Formula	Space group	Functional	Result
monoclinic Al2WMo	#12	rSCAN	density of states N(E) averaged over approximately EF ± 0.2 eV 0.486 states/eV per atom; average electron speed at the Fermi level 6.752 10⁵ m/s
hexagonal Zr3Co3Ge2Si	#174	PBEsol	density of states N(E) averaged over approximately EF ± 0.2 eV 0.708 states/eV per atom; electron spin polarization in an energy window around EF 5.05 %